DFT results

According to r2SCAN, cubic YSn3 has a rigidity modulus of 18 GPa and a Young's modulus E of 49 GPa.
According to r2SCAN+rVV10 with HSE06 band edges, Rh(111) on KBr(001) (rock salt structure) has an electron barrier height of 2.24 eV.